formula; space group; case; functional; result
orthorhombic intermetallic CrAu5; Cmmm, orthorhombic; -; PBEsol+DMFT; "largest persistent d-electron local moment in the paramagnet 4.420 μB; largest instantaneous d-shell moment m_inst 4.490 μB"
Mo2Al2B7C; Fmm2; far pair; HISS; density of states N(E) averaged over approximately EF ± 0.4 eV 0.170 states/eV per atom
monoclinic Bi3SeS3; P2_1/m, monoclinic; tellurium-on-selenium substitution, on 1 of 4 sublattice sites; TASK; density of states N(E) averaged over approximately EF ± 0.4 eV 0.199 states/eV per atom
monoclinic Sc6SiSe3S2; C2/m, monoclinic; bismuth-on-scandium substitution (site 2 of 2), on 1 of 18 sublattice sites; DFT (r2SCAN); density of states N(E) averaged over approximately EF ± 0.4 eV 0.435 states/eV per atom